[PBE0-D3(BJ)//ωB97X-D3(BJ)] gas-phase ion-pair formation e⁻ + Ti(NH2)(NMe2) → Ti(NMe2)⁺ + NH2⁻ + e⁻ (remark: not checked against measurements; a structure keeps a stray imaginary mode): thermochemical reaction threshold ΔE(0 K) = 9.32 eV
[LAK] Al substituting for Hf in a stack of amorphous HfO₂ sandwiched between TiN(001) electrodes, with 5.2 nm⁻² of excess O, within the amorphous HfO₂ layer, d = 5.6 Å from the electrode's outermost plane, interface 1, 7 O neighbours, 8.6×10¹³ cm^-2 (remark: one site in one model; includes a wider rearrangement of the stack; not checked against measurements): E_f(E_F = electrode Fermi level) vs. fcc Al and hcp Hf = 2.21 eV
[DFT-PBEsol] wurtzite AlN with 8.33% In on the cation sublattice, (0001) film, +1% biaxial strain, one Al₄₄In₄N₄₈ SQS (remark: the same calculation in r2SCAN+rVV10 missed its lab check): thickness-extensional coupling factor squared, k_t² = 8.9 %
[a collision-limit estimate on ωB97M(2)//PBE0-D3(BJ)] the gas-phase reaction Si(SiH3)(OMe)3 → Si(SiH3)(OMe)2 + OMe (remark: not checked against measurements): upper-limit estimate of log10(k_∞ / s⁻¹) at T = 200 °C = -35.1, upper-limit estimate of log10(k_∞ / s⁻¹) at T = 300 °C = -25.6, upper-limit estimate of log10(k_∞ / s⁻¹) at T = 400 °C = -18.8
[DFT-HSE06] zircon (ZrSiO₄), vacant O site paired with interstitial H, most stable configuration of each charge state (remark: not checked against measurements): relaxation volume (charge state -3, electron reservoir at the VBM) = 6.5 Å3, relaxation volume for q = -3, E_F at the CBM = -6.7 Å3, strain derivative of the defect formation energy, dE_f/dε, for biaxial tension in the (001) plane, q = -3, E_F at the VBM = -49 meV/%, rate of change of the formation energy with uniaxial-stress tensile strain along [100], q = -3, Fermi energy at the valence band edge, lowest value over orientations = -55 meV/%, maximum strain derivative of the defect formation energy over orientations, uniaxial tension along [100], charge state -3, Fermi level at the VBM = 8 meV/%
[r²SCAN + a Boltzmann size-effect model] Heusler Ni₂HfAl, (111)-oriented single crystal, current in the (111) plane at 90° to [101̄], completely diffuse boundary scattering at the surfaces (remark: not checked against measurements; its bulk resistivity comes from a calculation that missed its lab check): electrical resistivity as a 5 nm thin film at 295 K = 51.7 uOhm cm, electrical resistivity as a 10 nm thin film at 295 K = 44.6 uOhm cm, electrical resistivity as a 20 nm thin film at 295 K = 41.4 uOhm cm
[CCSD(T)//ωB97X-D3(BJ)] the gas-phase dissociative electron attachment e⁻ + GaMe2(SMe) → GaMe(SMe) + CH3⁻ (remark: not checked against measurements): thermochemical reaction threshold ΔE(0 K) = 3.17 eV
[transition-state theory on optB88-vdW//r²SCAN+rVV10] amorphous Si₃N₄ film surface with NH₂ and NH site densities of 4.3 and 4.3 nm⁻², respectively, bis(2,4-dimethylpentadienyl)ruthenium adsorbed on a full inhibitor layer of acetylacetone (enol) (bound by Hacac + NH2* → C5H7O2* + NH3; 3.4 per nm²), at a gas pressure of 10 Pa, in a 1.16 nm² simulation cell (remark: not checked against measurements; one patch of a glass that a learned potential made; the slab has a lower form; with estimated vibrations): common logarithm of the fraction of sites occupied by the intact molecule at equilibrium at 250 °C, disregarding reactions = -7.1
[r²SCAN+rVV10] hydrogenated amorphous silicon, with 10% H (modelled as H12Si108), one CO molecule, at one cell's lowest site, centred 2.34 Å from the nearest atom of the undisturbed glass, closest contact C to H 2.35 Å, at rest (remark: a learned potential made the glass; for the intact gas, which may also react with the glass): highest harmonic frequency of the guest (host atoms fixed) = 2100 cm^-1, 2nd highest harmonic eigenfrequency of the guest with the glass immobilised = 170 cm^-1, 3rd largest harmonic wavenumber of the guest species with the host immobilized = 160 cm^-1, harmonic vibrational frequency of the guest's 4th highest mode with the glass atoms frozen = 110 cm^-1, harmonic vibrational frequency of the guest's 5th highest mode with the glass atoms frozen = 90 cm^-1, harmonic vibrational frequency of the guest's 6th highest mode with the glass atoms frozen = 60 cm^-1
[DFT (LDA)] CdZrO₃ perovskite, R3c, cell relaxed at zero pressure, pseudocubic frame with a ≤ b ≤ c (remark: the same calculation in r2SCAN+rVV10 missed its lab check): soft phonon frequency for polarization along a = 191 cm^-1, soft-mode frequency along the b axis = 191 cm^-1, soft-mode wavenumber along c = 190 cm^-1, fractional soft-mode contribution to ε_ion along a = 0.11, proportion of the ionic dielectric response along b arising from the soft phonon = 0.11, fractional soft-mode contribution to ε_ion along c = 0.19
[DFT-r2SCAN] InGaZnO₄ (P2/m, #10), N substitutional on O paired with a vacant O site, Ga and Zn ordered in rows, charge +1, on the O site with 2 Ga at 1.88 to 2.15 Å and 2 Zn at 1.97 Å, atom: N with 2 Ga at 1.85 to 1.90 Å and 2 Zn at 2.00 to 2.01 Å, part of the defect: net Bader charge on N in the ground state = -1.54 e
[CCSD(T)//ωB97X-D3(BJ)] the gas-phase dissociative ionization e⁻ + HNEt2 → CH3CH2NHCH2⁺ + CH3 + 2 e⁻, parent molecule: diethylamine: thermochemical reaction threshold ΔE(0 K) = 9.13 eV
[optB88-vdW//rev-vdW-DF2] dissociation of adsorbed N₂H₄ into 2 adsorbed NH₂ on Ru(0001) at a Cp precoverage of 1.9 nm⁻², in-plane cell area 1.59 nm² (remark: the same calculation in rev-vdW-DF2 missed its lab check on clean surfaces' barriers; the clean surface's cell may differ in width): TS energy shift, covered minus clean surface, gas-referenced = 0.46 eV
[DFT-r2SCAN] amorphous In-Ga-Zn oxide (In:Ga:Zn = 4:2:3), O atom (bonded to 2 In and 1 Zn; 3.08 Å from the defect) at an O vacancy (charge +2; the missing O was bonded to 1 In, 1 Ga and 1 Zn; nearest metals Zn at 2.1 Å, Ga at 2.4 Å, In at 2.5 Å, In at 3.0 Å and Zn at 3.0 Å) (remark: not checked against measurements; a learned potential made the glass; without the cell's charged background, about 0.2 eV higher per unit of positive charge; with the core hole its sign may differ): initial-state contribution to the O 1s binding energy shift from the average over O atoms in the defect-free film = -0.09 eV, initial-state O 1s core-level binding energy shift relative to the same atom in the defect-free structure = 0.11 eV
[rev-vdW-DF2//r²SCAN+rVV10] surface-hydroxylated (1̄11)-oriented monoclinic HfO₂ carrying 2.3 terminally bound and 2.3 bridged OH per nm², reaction O-H* + MoO2Cl2 → O-MoO2Cl* + HCl, A = 1.31 nm² per cell (remark: r2SCAN+rVV10 missed its lab check on barriers; a lower path may exist): barrier height measured from the adsorbed state = 0.35 eV, apparent barrier (transition state vs. separated reactants) = -1.54 eV
[HSE06 ΔSCF on r²SCAN+rVV10 geometries] a-Al₂O₃ (7.2 OH/nm²), surface Al atom (bonded to 4 O, and to N of the adsorbate; 1.7 Å below the adsorbate-free surface's top heavy atom) beside intact adsorbed SiMe3(NMe2), at a coverage of 0.90/nm² (remark: its lab check passed, but had no case like this; one small patch, and a learned potential made the glass; the surface is metastable, as it has a lower form; its calibration, in a metal, may not carry over): Al 2p3/2 core-level binding energy (CLBE, from the surface's pre-adsorption vacuum level, aligned to one measured peak) = 79.89 eV